crystal  space group  system  method  density of states within about 0.4 eV of the Fermi energy [states/eV per atom]
Ta₅VSn₂  No. 115  point defect Mo_V, 1 in 4  LDA  1.056